Calculated properties

Within PBEsol, monoclinic NiPt2Fe3 (#12) (remark: without LO-TO splitting) is found to have a highest zone-center phonon of 284 cm-1. Within PET-OMat-S (machine-learned potential), MgCuMo2O8 (P2) (remark: without LO-TO splitting) is found to have a highest zone-center phonon of 795 cm-1. Within PBEsol, cubic Ti3ZnLi2O8 (#198) (+1.6% equibiaxial strain in (001)) (remark: without LO-TO splitting) is found to have a highest zone-center phonon of 710 cm-1. ZrPt2Ga (P42/mmc) was studied in SevenNet-0 (machine-learned potential) (remark: without LO-TO splitting), where its highest zone-center phonon equals 216 cm-1. tetragonal Mg2CdHf (#123) was studied in PET-MAD-S 1.6 (machine-learned potential) (remark: without LO-TO splitting), where its highest zone-center phonon equals 277 cm-1. Within PBEsol, orthorhombic LuLaO3 (#74) (remark: without LO-TO splitting) is found to have a highest zone-center phonon of 656 cm-1. La3Sb2Te (P-3m1) was studied in PBEsol (remark: without LO-TO splitting), where its highest zone-center phonon equals 148 cm-1. Within PBEsol, cubic PdPt7 (#225) (remark: without LO-TO splitting) is found to have a highest zone-center phonon of 216 cm-1. orthorhombic Ir4Ru5Nb3 (#47) was studied in PBEsol (remark: without LO-TO splitting), where its highest zone-center phonon equals 229 cm-1. Within PET-MAD-S 1.6 (machine-learned potential), monoclinic Co4AsP3O4 (#8) (remark: without LO-TO splitting) is found to have a highest zone-center phonon of 693 cm-1. tetragonal SrTeSe2 (#99) was studied in PBEsol (remark: without LO-TO splitting), where its highest zone-center phonon equals 142 cm-1. Within PET-OMat-S (machine-learned potential), trigonal CoRu7Ta2 (#156) (remark: without LO-TO splitting) is found to have a highest zone-center phonon of 250 cm-1. NaLiVF6 (P312) was studied in PET-OMat-S (machine-learned potential) (remark: without LO-TO splitting), where its highest zone-center phonon equals 568 cm-1. cubic TaZrK2O6 (#225) was studied in SevenNet-l3i5 (machine-learned potential) (remark: without LO-TO splitting), where its highest zone-center phonon equals 848 cm-1. Within r2SCAN+D3(BJ), COTe (R3m) (at 2 GPa) (remark: without LO-TO splitting) is found to have a highest zone-center phonon of 1960 cm-1. Within PET-OMat-S (machine-learned potential), monoclinic TaHfO4 (#12) (remark: without LO-TO splitting) is found to have a highest zone-center phonon of 840 cm-1.